ScHfPd₂ (#225) by r2SCAN -> V/N 18.0 Å3/atom
Ce₂GaAl₅ (#38) by r2SCAN -> plasma frequency 2.43 eV, root-mean-square Fermi velocity 2.74 ×10⁵ m/s, resistivity–mean free path product (ρλ) 26.2 ×10⁻¹⁶ Ω m², lowest plasma frequency ωp 1.71 eV, maximum plasma energy ħω_p 3.43 eV, best-axis ρλ 15.0 ×10⁻¹⁶ Ω m²